Bi2ClPY2 in P3m1 by PBE+D3(BJ) -> cell volume per atom 28.0 Å^3/atom
O4SiSn in I-4m2 by rigid-ion Morse (force field) -> Hill-averaged shear modulus G_H 39.22 GPa, Young's modulus E in the Hill approximation 110.7 GPa, second-order elastic constant C11 335.6 GPa, second-order elastic constant C12 148.2 GPa, second-order elastic constant C13 157.2 GPa, second-order elastic constant C33 269.8 GPa
lanthanum scandium oxide in P3m1 by DFT-LDA -> average electron effective mass 1.02 mₑ
Al2PSb in R3m, biaxial ε_∥ = -0.5%, (10-10) plane by PET-OMAD-S (machine-learned potential) (remark: without LO-TO splitting) -> highest optical phonon frequency at Γ 414 cm^-1
KMoTl2F6 in Fm-3m by DFT (PBE) -> largest local spin magnetic moment μ_spin 2.529 μB
CaPb3I8, sheet, +0.75% biaxial strain in its plane by HSE06@PBE -> CBM depth below vacuum 3.59 eV
SiGe in Ama2 by PBE0 -> theoretical bandgap 1.69 eV; vs experiment: Si0.5Ge0.5 (alloy, amorphous): optical gap 1.45 eV (film, hydrogenated a-Si,Ge:H, about 50 at.% Ge, glow discharge, Tauc plot)
Hg2PdZn in Pmm2, biaxial ε_∥ = -3%, (001) plane by DFT (PBEsol) (remark: doubtful) -> E_strain 13.42 meV per atom